First-principles data

Formula	System	Functional	Remark	ΔZPE for co-adsorbing both reactant molecules prior to reaction [eV]
amorphous SiO2 surface bearing 4.1 OH per square nanometre	etch step (*O)3Si(OH) + HF(g) + HF(g) → (*O)2SiF(OH) + *OH + HF(g) (HF breaking the Si-O back bond, with a second HF as the proton's relay), at a site where one Si atom starts bonded to O at 1.59, O at 1.61, O at 1.64, O at 1.65 Å, 1.45 nm² cell	r²SCAN+rVV10	one patch of a glass that a learned potential made; one site of one small amorphous model; the surface is metastable, as it has a lower form	0.17